Calculated properties

Q: What does ωB97M-V/SMD//B3LYP-D4 give for the second transition state for V–O bond breaking in V2O5 wet etching by aqueous F⁻ (cluster model VO(OH)2-OVO(OH)2) (3 further explicit waters, etchant at 1 mol/L, a path on which the metal first binds the new group; at this point: V-O breaks) (remark: the vibrations don't confirm a saddle)?
A: The net atomic charge of the vanadium centre from intrinsic atomic orbitals is 1.44 e and the IAO atomic charge on the departing O atom is -0.70 e.